MACE-MPA-0 (machine-learned potential) run on Hf₂NbTi₅Si₈ (#25), +2.4% biaxial strain in the (010) plane, other dimensions held finished: ΔE vs. the undeformed cell = 13.32 meV atom⁻¹, average of the two in-plane principal stresses (tension taken as positive) = 5.464 GPa